Relaxed structures from a DFT study of the reaction O-GaMe2* + glycol → O-GaMe(OCH2CH2OH)* + CH4 (co-reactant's ligand exchange; following O-H* + GaMe3 → O-GaMe2* + CH4; the grafted Ga is bonded to one O and one OH of the surface) on α-cristobalite SiO2(101) with 4.9 single silanols per nm²

They can include metastable forms, forms that only their symmetry keeps from distorting, and reference structures, such as a clean host or a free molecule. Many lattices were held, and may come from another functional. Learned potentials proposed many of the starting structures, and made any amorphous part.

A slab (3 C, 1 Ga, 23 H, 66 O and 32 Si atoms), relaxed in r2SCAN+rVV10 with the first 40 atoms held:
125
Lattice="12.8567 0 0 -2.0524 12.6918 0 0 0 25" pbc="T T F"
H 7.08 2.814 6
H 3.353 5.987 6
H -0.375 9.16 6
H 8.755 12.333 6
H 1.73 0.184 6.474
H 10.859 3.357 6.474
H 7.132 6.53 6.474
H 3.405 9.703 6.474
O 5.86 1.102 7.332
O 2.133 4.275 7.332
O 11.262 7.448 7.332
O 7.535 10.621 7.332
Si 6.589 2.542 7.355
Si 2.862 5.715 7.355
Si -0.866 8.888 7.355
Si 8.264 12.061 7.355
Si 2.254 0.295 7.843
O 9.267 0.518 7.774
Si 11.383 3.467 7.843
O 5.539 3.691 7.774
Si 7.656 6.64 7.843
O 1.812 6.864 7.774
Si 3.929 9.813 7.843
O 10.941 10.037 7.774
O 0 2.816 7.898
O 9.129 5.989 7.898
O 5.402 9.162 7.898
O 1.675 12.335 7.898
Si 5.232 0.017 8.345
O 2.383 1.84 8.29
Si 1.505 3.19 8.345
O 11.512 5.013 8.29
Si 10.634 6.363 8.345
O 7.785 8.186 8.29
Si 6.907 9.536 8.345
O 4.058 11.358 8.29
O 7.806 2.577 8.414
O 4.078 5.75 8.414
O 0.351 8.923 8.414
O 9.481 12.096 8.414
Si 1.644 8.064 8.849
Si 9.107 1.722 8.85
O 10.409 2.676 8.865
Si 5.377 4.892 8.857
O 6.68 5.848 8.865
O 2.955 9.012 8.869
Si 10.786 11.238 8.855
O -0.773 12.199 8.864
O 5.271 0.651 9.827
O 1.548 3.844 9.816
O 10.64 7.014 9.824
O 6.91 10.147 9.84
O 1.363 7.486 10.328
O 8.93 1.154 10.355
O 5.188 4.314 10.355
O 10.636 10.669 10.362
O 0.118 2.136 11.192
Si 0.879 3.566 11.249
O 9.196 5.343 11.231
O 1.831 11.618 11.243
Si 4.608 0.37 11.266
Si 9.994 6.752 11.275
O 5.494 8.503 11.344
Si 6.283 9.91 11.307
O 3.562 1.555 11.601
O -0.166 4.744 11.592
O 8.982 7.949 11.669
O 5.276 11.134 11.651
Si 1.917 7.631 11.84
Si 9.436 1.379 11.877
Si 5.658 4.51 11.896
O 3.383 6.967 11.907
Si -1.711 10.875 11.891
O 10.904 0.76 12.118
O 7.138 3.903 12.126
O -0.244 10.265 12.149
O 9.537 2.941 12.265
O 5.76 6.066 12.306
O 2.095 9.177 12.273
O -1.619 12.442 12.278
O 5.779 0.439 12.393
Si 12.454 1.126 12.355
O 2.037 3.578 12.379
Si 8.677 4.307 12.372
O 11.169 6.748 12.385
Si 4.863 7.413 12.385
O 7.482 9.983 12.395
Si 1.323 10.596 12.418
Si 3.345 2.694 12.735
Si -0.382 5.864 12.744
Si 5.067 12.307 12.739
O 8.394 0.591 12.837
O 4.624 3.678 12.83
O 0.902 6.844 12.829
Si 8.803 9.122 12.771
O 10.08 10.103 12.835
O -0.185 1.854 13.802
O 8.875 5.003 13.833
O 1.655 11.273 13.831
O 4.926 7.968 13.885
H 0.723 1.822 14.142
H 3.273 1.042 14.238
O 2.987 1.961 14.15
H 9.784 5.014 14.168
O -0.734 5.128 14.154
O 4.766 11.648 14.216
H -0.444 4.212 14.25
H 8.453 7.55 14.328
O 8.535 8.509 14.261
H 4.274 8.552 14.349
H 5.437 11.013 14.668
H 7.046 9.647 15.014
Ga 2.96 11.256 15.119
O 3.534 9.549 15.529
O 6.349 10.103 15.517
H 4.804 0.941 15.96
H 5.856 8.143 15.971
C 5.778 9.134 16.421
C 2.742 12.655 16.447
C 4.33 9.475 16.707
H 1.794 12.544 16.977
H 3.553 12.642 17.176
H 4.293 10.421 17.268
H 3.934 8.695 17.371
H 6.337 9.151 17.364

A slab (3 C, 1 Ga, 23 H, 66 O and 32 Si atoms), relaxed in r2SCAN+rVV10 with the first 40 atoms held:
125
Lattice="12.8567 0 0 -2.0524 12.6918 0 0 0 25" pbc="T T F"
H 7.08 2.814 6
H 3.353 5.987 6
H -0.375 9.16 6
H 8.755 12.333 6
H 1.73 0.184 6.474
H 10.859 3.357 6.474
H 7.132 6.53 6.474
H 3.405 9.703 6.474
O 5.86 1.102 7.332
O 2.133 4.275 7.332
O 11.262 7.448 7.332
O 7.535 10.621 7.332
Si 6.589 2.542 7.355
Si 2.862 5.715 7.355
Si -0.866 8.888 7.355
Si 8.264 12.061 7.355
Si 2.254 0.295 7.843
O 9.267 0.518 7.774
Si 11.383 3.467 7.843
O 5.539 3.691 7.774
Si 7.656 6.64 7.843
O 1.812 6.864 7.774
Si 3.929 9.813 7.843
O 10.941 10.037 7.774
O 0 2.816 7.898
O 9.129 5.989 7.898
O 5.402 9.162 7.898
O 1.675 12.335 7.898
Si 5.232 0.017 8.345
O 2.383 1.84 8.29
Si 1.505 3.19 8.345
O 11.512 5.013 8.29
Si 10.634 6.363 8.345
O 7.785 8.186 8.29
Si 6.907 9.536 8.345
O 4.058 11.358 8.29
O 7.806 2.577 8.414
O 4.078 5.75 8.414
O 0.351 8.923 8.414
O 9.481 12.096 8.414
Si 1.649 8.066 8.85
Si 9.106 1.72 8.852
O 10.408 2.675 8.865
Si 5.376 4.891 8.856
O 6.682 5.844 8.866
O 2.955 9.018 8.867
Si 10.782 11.24 8.851
O -0.773 12.196 8.865
O 5.28 0.665 9.82
O 1.54 3.836 9.822
O 10.633 6.99 9.835
O 6.93 10.159 9.833
O 8.922 1.138 10.35
O 1.426 7.492 10.342
O 5.163 4.321 10.353
O 10.594 10.672 10.351
Si 4.591 0.392 11.246
O 0.065 2.17 11.208
O 1.774 11.66 11.187
Si 0.863 3.58 11.257
O 9.188 5.356 11.301
Si 9.983 6.768 11.296
O 5.499 8.481 11.272
Si 6.281 9.897 11.284
O 3.563 1.592 11.573
O -0.148 4.79 11.596
O 8.99 7.992 11.65
O 5.253 11.108 11.614
Si 9.403 1.359 11.881
Si 5.644 4.51 11.89
Si 1.932 7.696 11.865
Si -1.758 10.889 11.875
O 10.874 0.748 12.138
O 7.113 3.875 12.094
O 3.394 7.051 12.062
O -0.291 10.264 12.108
O 9.504 2.922 12.259
O 5.762 6.065 12.3
O 2.063 9.253 12.266
O -1.638 12.459 12.252
O 5.748 0.414 12.386
Si 12.422 1.135 12.358
O 2.013 3.571 12.396
Si 8.642 4.285 12.396
O 11.165 6.768 12.403
Si 4.928 7.447 12.398
O 7.44 9.95 12.41
Si 1.26 10.659 12.369
Si 3.336 2.7 12.734
Si 5.028 12.264 12.716
O 8.354 0.556 12.827
O 4.599 3.703 12.835
Si -0.371 5.905 12.751
O 0.891 6.92 12.839
Si 8.788 9.128 12.797
O 10.053 10.133 12.846
O -0.205 1.839 13.815
O 1.517 11.388 13.775
O 8.752 4.902 13.891
O 5.157 8.085 13.86
H 0.711 1.822 14.134
O 3.003 1.929 14.134
H 3.288 1.004 14.177
H -0.45 4.238 14.241
H 9.628 5.143 14.217
O -0.645 5.182 14.182
O 4.698 11.557 14.172
O 8.652 8.498 14.28
H 4.442 8.604 14.33
H 5.279 10.834 14.442
H 7.858 7.981 14.457
H 0.876 8.44 14.813
O 3.38 9.387 15.235
Ga 2.632 11.091 15.225
H 2.941 7.42 15.667
H 0.163 10.331 15.718
C 1.185 8.63 15.845
H 5.233 0.773 15.887
C 2.673 8.428 16.004
O 0.96 10.028 16.172
C 2.864 12.578 16.44
H 0.61 7.998 16.527
H 3.982 0.107 16.959
H 2.944 8.515 17.066
H 3.63 12.35 17.184

A slab (3 C, 1 Ga, 23 H, 66 O and 32 Si atoms), relaxed in r2SCAN+rVV10 with the first 40 atoms held:
125
Lattice="12.8567 0 0 -2.0524 12.6918 0 0 0 25" pbc="T T F"
H 7.08 2.814 6
H 3.353 5.987 6
H -0.375 9.16 6
H 8.755 12.333 6
H 1.73 0.184 6.474
H 10.859 3.357 6.474
H 7.132 6.53 6.474
H 3.405 9.703 6.474
O 5.86 1.102 7.332
O 2.133 4.275 7.332
O 11.262 7.448 7.332
O 7.535 10.621 7.332
Si 6.589 2.542 7.355
Si 2.862 5.715 7.355
Si -0.866 8.888 7.355
Si 8.264 12.061 7.355
Si 2.254 0.295 7.843
O 9.267 0.518 7.774
Si 11.383 3.467 7.843
O 5.539 3.691 7.774
Si 7.656 6.64 7.843
O 1.812 6.864 7.774
Si 3.929 9.813 7.843
O 10.941 10.037 7.774
O 0 2.816 7.898
O 9.129 5.989 7.898
O 5.402 9.162 7.898
O 1.675 12.335 7.898
Si 5.232 0.017 8.345
O 2.383 1.84 8.29
Si 1.505 3.19 8.345
O 11.512 5.013 8.29
Si 10.634 6.363 8.345
O 7.785 8.186 8.29
Si 6.907 9.536 8.345
O 4.058 11.358 8.29
O 7.806 2.577 8.414
O 4.078 5.75 8.414
O 0.351 8.923 8.414
O 9.481 12.096 8.414
Si 9.107 1.717 8.854
O 10.405 2.678 8.866
Si 5.38 4.895 8.853
O 6.682 5.85 8.864
Si 1.651 8.066 8.854
O 2.956 9.019 8.865
Si 10.781 11.238 8.853
O -0.775 12.195 8.864
O 5.217 0.668 9.822
O 1.522 3.839 9.819
O 10.633 6.989 9.834
O 6.95 10.188 9.816
O 10.585 10.652 10.345
O 8.927 1.125 10.351
O 5.202 4.34 10.359
O 1.458 7.49 10.351
O 0.037 2.195 11.228
O 5.47 8.518 11.199
Si 6.257 9.931 11.239
Si 4.537 0.446 11.271
Si 0.836 3.606 11.256
O 9.179 5.366 11.318
Si 9.973 6.78 11.286
O 1.71 11.72 11.266
O 5.219 11.133 11.546
O 3.562 1.676 11.631
O -0.179 4.828 11.568
O 8.964 7.999 11.613
Si 9.402 1.339 11.887
Si 5.643 4.563 11.902
Si 1.924 7.725 11.887
Si 11.078 10.88 11.874
O 3.401 7.116 12.136
O -0.323 10.245 12.124
O 10.873 0.753 12.167
O 7.106 3.938 12.187
O -1.654 12.452 12.214
O 9.476 2.907 12.251
O 5.783 6.131 12.283
O 2.051 9.288 12.25
O 5.752 0.459 12.355
Si 12.429 1.136 12.375
O 1.976 3.629 12.395
Si 8.66 4.287 12.413
O 11.139 6.81 12.409
Si 4.943 7.505 12.36
O 7.392 9.973 12.389
Si 1.215 10.672 12.423
Si -0.394 5.933 12.736
Si 8.732 9.136 12.748
Si 5.001 12.273 12.663
O 8.346 0.528 12.825
Si 3.307 2.79 12.796
O 4.567 3.814 12.835
O 0.878 6.928 12.835
O 10 10.13 12.83
O -0.163 1.803 13.835
O 5.176 8.26 13.798
O 8.897 4.876 13.923
O 1.455 11.318 13.855
O -0.755 5.193 14.144
H 4.968 10.555 14.137
O 4.635 11.467 14.08
H 0.75 1.759 14.163
O 2.974 2.138 14.224
H 9.827 4.905 14.201
H 6.073 8.178 14.158
O 8.36 8.452 14.18
H 6.645 2.16 14.274
H -0.327 4.348 14.33
H 8.893 7.712 14.487
H 3.67 1.583 14.693
Ga 2.737 11.565 15.12
H 5.586 3.232 15.208
C 6.388 2.485 15.293
O 4.805 0.68 15.369
H 7.907 3.697 15.414
O 7.519 3.01 15.971
H 3.361 9.272 15.963
C 5.883 1.29 16.079
H 6.716 0.587 16.221
C 3.1 10.213 16.452
H 5.547 1.612 17.073
H 2.214 10.047 17.066
H 3.922 10.517 17.101

A slab (3 C, 1 Ga, 23 H, 66 O and 32 Si atoms), relaxed in r2SCAN+rVV10 with the first 40 atoms held:
125
Lattice="12.8567 0 0 -2.0524 12.6918 0 0 0 25" pbc="T T F"
H 7.08 2.814 6
H 3.353 5.987 6
H -0.375 9.16 6
H 8.755 12.333 6
H 1.73 0.184 6.474
H 10.859 3.357 6.474
H 7.132 6.53 6.474
H 3.405 9.703 6.474
O 5.86 1.102 7.332
O 2.133 4.275 7.332
O 11.262 7.448 7.332
O 7.535 10.621 7.332
Si 6.589 2.542 7.355
Si 2.862 5.715 7.355
Si -0.866 8.888 7.355
Si 8.264 12.061 7.355
Si 2.254 0.294 7.843
O 9.266 0.518 7.774
Si 11.383 3.467 7.843
O 5.539 3.691 7.774
Si 7.656 6.64 7.843
O 1.812 6.864 7.774
Si 3.929 9.813 7.843
O 10.942 10.037 7.774
O 0 2.816 7.898
O 9.129 5.989 7.898
O 5.402 9.162 7.898
O 1.675 12.335 7.898
Si 5.232 0.017 8.345
O 2.383 1.84 8.29
Si 1.505 3.19 8.345
O 11.512 5.013 8.29
Si 10.634 6.363 8.345
O 7.785 8.186 8.29
Si 6.907 9.536 8.345
O 4.058 11.358 8.29
O 7.806 2.577 8.414
O 4.078 5.75 8.414
O 0.351 8.923 8.414
O 9.48 12.096 8.414
Si 1.644 8.063 8.846
Si 9.108 1.721 8.852
O 10.409 2.676 8.866
Si 5.378 4.893 8.856
O 6.681 5.85 8.866
O 2.955 9.012 8.87
Si 10.786 11.238 8.855
O -0.774 12.2 8.865
O 5.258 0.653 9.83
O 1.544 3.846 9.815
O 10.642 7.02 9.821
O 6.913 10.147 9.84
O 1.369 7.463 10.317
O 8.937 1.151 10.356
O 5.195 4.32 10.356
O 10.635 10.66 10.357
O 0.117 2.145 11.203
O 9.206 5.349 11.232
Si 4.603 0.385 11.278
Si 0.875 3.575 11.25
Si 9.998 6.761 11.273
Si 6.283 9.919 11.306
O 1.815 11.64 11.258
O 5.483 8.519 11.352
O 3.573 1.579 11.633
O -0.168 4.756 11.593
O 5.283 11.15 11.64
O 8.98 7.955 11.665
Si 1.926 7.626 11.825
Si 9.445 1.38 11.878
Si 5.673 4.527 11.893
O 3.391 6.959 11.91
Si -1.707 10.869 11.884
O 10.911 0.758 12.128
O 7.149 3.913 12.128
O -0.243 10.25 12.141
O 2.109 9.178 12.219
O 9.547 2.944 12.26
O 5.781 6.084 12.298
O -1.61 12.438 12.258
O 5.78 0.444 12.4
Si 12.464 1.121 12.359
O 2.037 3.6 12.376
Si 8.69 4.31 12.372
O 11.173 6.766 12.382
Si 4.867 7.419 12.389
O 7.482 9.989 12.395
Si 1.324 10.585 12.409
Si 3.35 2.735 12.748
Si -0.38 5.881 12.742
Si 5.072 12.314 12.736
O 8.398 0.6 12.84
O 4.635 3.711 12.833
O 0.908 6.855 12.825
Si 8.804 9.128 12.767
O 10.081 10.107 12.833
O -0.162 1.826 13.813
O 8.892 5.001 13.835
O 1.661 11.206 13.839
O 4.929 7.959 13.895
H 0.75 1.794 14.142
O 2.966 2.066 14.186
H 9.804 5.02 14.163
O -0.742 5.157 14.156
O 4.777 11.641 14.209
H -0.405 4.262 14.289
H 8.449 7.556 14.325
O 8.537 8.515 14.258
H 4.286 8.546 14.365
H 3.456 1.288 14.474
H 5.457 11.01 14.657
H 7.072 9.648 14.994
Ga 2.97 11.249 15.11
O 6.38 10.114 15.497
O 3.562 9.565 15.57
H 5.153 0.945 15.945
H 5.876 8.165 15.987
C 4.753 0.017 16.365
C 5.819 9.163 16.424
H 3.687 0.152 16.566
C 4.382 9.526 16.732
H 4.369 10.494 17.257
H 3.205 12.545 17.319
H 3.995 8.776 17.434
H 6.397 9.186 17.356

A slab (3 C, 1 Ga, 23 H, 66 O and 32 Si atoms), relaxed in r2SCAN+rVV10 with the first 40 atoms held:
125
Lattice="12.8567 0 0 -2.0524 12.6918 0 0 0 25" pbc="T T F"
H 7.08 2.814 6
H 3.353 5.987 6
H -0.375 9.16 6
H 8.755 12.333 6
H 1.73 0.184 6.474
H 10.859 3.357 6.474
H 7.132 6.53 6.474
H 3.405 9.703 6.474
O 5.86 1.102 7.332
O 2.133 4.275 7.332
O 11.262 7.448 7.332
O 7.535 10.621 7.332
Si 6.589 2.542 7.355
Si 2.862 5.715 7.355
Si -0.866 8.888 7.355
Si 8.264 12.061 7.355
Si 2.254 0.294 7.843
O 9.266 0.518 7.774
Si 11.383 3.467 7.843
O 5.539 3.691 7.774
Si 7.656 6.64 7.843
O 1.812 6.864 7.774
Si 3.929 9.813 7.843
O 10.942 10.037 7.774
O 0 2.816 7.898
O 9.129 5.989 7.898
O 5.402 9.162 7.898
O 1.675 12.335 7.898
Si 5.232 0.017 8.345
O 2.383 1.84 8.29
Si 1.505 3.19 8.345
O 11.512 5.013 8.29
Si 10.634 6.363 8.345
O 7.785 8.186 8.29
Si 6.907 9.536 8.345
O 4.058 11.358 8.29
O 7.806 2.577 8.414
O 4.078 5.75 8.414
O 0.351 8.923 8.414
O 9.48 12.096 8.414
Si 9.108 1.723 8.85
Si 1.642 8.064 8.842
O 10.411 2.676 8.865
Si 5.378 4.892 8.852
O 6.68 5.85 8.866
O 2.954 9.011 8.872
Si 10.78 11.238 8.851
O -0.772 12.192 8.868
O 5.238 0.615 9.846
O 1.548 3.84 9.819
O 10.697 7.019 9.813
O 6.93 10.153 9.845
O 5.199 4.309 10.349
O 1.364 7.463 10.316
O 10.579 10.659 10.345
O 8.93 1.171 10.355
O 9.311 5.297 11.212
Si 4.681 0.362 11.343
O 0.235 2.087 11.255
Si 0.962 3.534 11.285
Si 10.078 6.722 11.264
O 5.531 8.473 11.273
Si 6.331 9.885 11.323
O 1.878 11.616 11.386
O 9.041 7.889 11.646
O 3.644 1.542 11.722
O -0.111 4.678 11.677
O 5.328 11.075 11.746
O 3.441 6.915 11.822
Si 1.968 7.574 11.803
Si 9.498 1.349 11.861
Si 5.751 4.483 11.862
Si -1.716 10.795 11.858
O 10.973 0.709 11.997
O 7.237 3.874 12.018
O -0.241 10.141 11.97
O 9.631 2.904 12.303
Si 8.768 4.268 12.344
O 5.857 6.048 12.273
Si 4.923 7.363 12.28
O 2.138 9.116 12.269
O -1.581 12.344 12.305
O 5.902 0.419 12.393
Si 12.512 1.041 12.352
O 2.153 3.589 12.368
O 11.261 6.731 12.365
O 7.511 9.848 12.432
Si 1.282 10.498 12.389
O 8.494 0.57 12.842
Si 3.456 2.73 12.814
Si -0.311 5.844 12.783
O 1.004 6.789 12.842
Si 8.846 9.008 12.799
O 10.124 10.005 12.836
Si 5.165 12.275 12.838
O 4.754 3.689 12.85
O 9.013 4.927 13.818
O 4.918 7.938 13.801
O -0.097 1.641 13.851
O 1.393 11 13.915
H -0.397 2.539 14.036
H 8.708 5.833 13.972
H 4.212 8.518 14.147
O -0.583 5.188 14.248
O 8.681 8.205 14.198
O 3.224 2.16 14.313
O 5.04 11.738 14.347
H 2.339 1.809 14.469
H 11.335 5.137 14.472
H 4.51 10.948 14.556
H 6.103 8.788 14.792
H 8.088 8.545 14.895
O 3.605 9.7 15.414
Ga 1.87 10.281 15.464
O 6.484 9.07 15.647
H 5.141 7.691 16.429
C 5.507 8.71 16.613
C 4.346 9.683 16.658
H 4.731 10.693 16.84
H -0.074 10.884 16.909
H 0.271 9.145 17.002
C 0.719 10.142 16.998
H 3.685 9.397 17.488
H 5.992 8.728 17.594
H 1.263 10.288 17.93
